1. Pd₃Bi₃Sb in No. 148: DFT-HSE06 DOS within ~0.4 eV of EF 0.393 states/eV per atom
2. Cu₃AsS₃Se in No. 8, Cd atom occupying a Cu lattice site (Cd_Cu) (site 1 of 2), 1/12 substitution: DFT (LDA) DOS within ~0.4 eV of EF 0.325 states/eV per atom
3. Y3Mn3S8 in R-3m, Ni substituting for Mn (4-fold site), 1 in 6: DFT (LDA) (remark: not the ground state) DOS within ~0.4 eV of EF 0.454 states/eV per atom, near-EF spin polarization 3.00 %, total magnetic moment per cell 22.23 Bohr magnetons, largest local magnetic moment (spin contribution) 4.016 Bohr magnetons
4. Ir₂CuZn₅ in No. 139: TM (remark: doubtful) DOS within ~0.4 eV of EF 0.346 states/eV per atom
5. CoHfF6 in Fm-3m, Fe substituting for Co, 1 in 4: DFT-PBEsol DOS within ~0.4 eV of EF 0.509 states/eV per atom, near-EF spin polarization -100 %, total magnetic moment per cell 13 Bohr magnetons, largest local magnetic moment (spin contribution) 3.707 Bohr magnetons
6. AgCu₄ in No. 12: DFT-r2SCAN DOS within ~0.4 eV of EF 0.268 states/eV per atom
7. Hf₂TiPt₂Ni₂As₄ in No. 6, Cu atom occupying a Ni lattice site (Cu_Ni) (9-fold site), 1/6 substitution: DFT-PBEsol DOS within ~0.4 eV of EF 0.381 states/eV per atom
8. TiTa4NbC6 in Pmm2, Sn substituting for Nb, 1 in 4: vdW-DF3-opt1 DOS within ~0.4 eV of EF 0.320 states/eV per atom
9. FeCu₂Al₂In₂ in No. 22: DFT-PBEsol DOS within ~0.4 eV of EF 0.565 states/eV per atom, near-EF spin polarization -26.35 %, largest local magnetic moment (spin contribution) 0.549 Bohr magnetons, alloy formation enthalpy from the I4/mmm parent compounds FeCu₂Al₄ and FeCu₂In₄ 64.92 meV/atom
10. Ti₂Se₃ in No. 11: GFN1-xTB (tight binding) (remark: doubtful: it relaxed to a cell whose proportions differ from the given one's by over 8%) DOS within ~0.4 eV of EF 2.659 states/eV per atom
11. Hf₃ZrS₇Te in No. 156, P atom occupying a S lattice site (P_S) (site 4 of 7), 1/28 substitution: MS-B86bl DOS within ~0.4 eV of EF 0.168 states/eV per atom
12. Ba₄CaInAl₅ in No. 187: DFT-PBEsol DOS within ~0.4 eV of EF 0.626 states/eV per atom
13. TiPt₂Ga in No. 59: DFT-PBEsol DOS within ~0.4 eV of EF 0.570 states/eV per atom
14. Hf₂Cr₃Al in No. 166, neutral Al on the Hf site (Al_Hf), 24-site supercell: AM05 DOS within ~0.4 eV of EF 1.073 states/eV per atom
15. La₃AuGa₃Ge₂ in No. 157, Hg atom occupying an Au lattice site (Hg_Au), 1/6 substitution: DFT-HSE06 DOS within ~0.4 eV of EF 0.369 states/eV per atom
16. HfZrIrW₃ in No. 160: r2SCAN+D3(BJ) DOS within ~0.4 eV of EF 0.724 states/eV per atom
17. Ni₅Pd₃Cu₄Sn₄ in No. 47: HSEsol+SOC DOS within ~0.4 eV of EF 0.379 states/eV per atom, alloy formation enthalpy from the Pmmm parent compounds Pd₂CuSn and Ni₂CuSn 24.21 meV/atom
18. Ag4Cu3 in R-3m, neutral Cu vacancy (next to 12 Cu), 28-atom cell: DFT-PBEsol DOS within ~0.4 eV of EF 0.288 states/eV per atom
19. LaRhSi2 in C2/c, Ba substituting for La, 1 in 8: DFT-HSE06 DOS within ~0.4 eV of EF 0.417 states/eV per atom
20. L21 VNi₂Al: DFT-PBEsol DOS within ~0.4 eV of EF 1.067 states/eV per atom
21. Sr₂Pt₄Zn₃In in No. 115: DFT-PBEsol DOS within ~0.4 eV of EF 0.351 states/eV per atom
22. CaLaPt₄ in No. 216, neutral Pt vacancy defect (Vac_Pt), 24-site supercell: DFT-PBEsol DOS within ~0.4 eV of EF 0.586 states/eV per atom
23. CaTaNbRu₃ in No. 139: DFT (LDA) DOS within ~0.4 eV of EF 0.632 states/eV per atom
24. Y₄GeSnSe₂ in No. 119, neutral Se on the Ge site (Se_Ge), 32-site supercell: DFT-PBEsol DOS within ~0.4 eV of EF 0.227 states/eV per atom
25. Hf3Rh2Al3 in P-62m, neutral Hf-on-Rh antisite, 24-atom cell: rMS-RPBEl DOS within ~0.4 eV of EF 0.559 states/eV per atom
26. TiSbSe₄, neutral Sb vacancy defect (Vac_Sb) in a sheet, 36-site supercell: HISS DOS within ~0.4 eV of EF 0.126 states/eV per atom
27. Ti₄In₂C in No. 141: BLYP DOS within ~0.4 eV of EF 0.823 states/eV per atom
28. AuAgSn₄ in No. 12, As atom occupying a Sn lattice site (As_Sn), 1/16 substitution: DFT-r2SCAN DOS within ~0.4 eV of EF 0.395 states/eV per atom
29. Pd₁₄CuBi in No. 38: DFT-PBEsol DOS within ~0.4 eV of EF 1.338 states/eV per atom
30. NiSn2 in Fm-3m: r2SCAN+SOC (remark: doubtful) DOS within ~0.4 eV of EF 0.340 states/eV per atom
31. Ag7Al3 in P-1, Zn substituting for Al (next to 12 Ag), 1 in 9: r2SCAN+SOC DOS within ~0.4 eV of EF 0.261 states/eV per atom
32. Ir₂Zn₂Ga in No. 127, In atom occupying a Zn lattice site (In_Zn), 1/12 substitution: r2SCAN+SOC DOS within ~0.4 eV of EF 0.304 states/eV per atom